[PBEsol] individual Rh ad-atom on Rh(111) whose topmost layer has one in four atoms replaced by Ni (remark: functionals disagree on its spin; the added element's arrangement is assumed): d_min(adatom–Rh) at the saddle point of the lowest-energy hopping path = 2.37 Å, saddle-point height over the outermost atom of the clean surface, lowest-energy hopping path = 1.86 Å, QTAIM (Bader) charge at the saddle point of the lowest-barrier hop = -0.01 e, abs(ms) of the adatom from Hirshfeld partitioning, saddle point of the lowest-barrier hop = 0.27 μB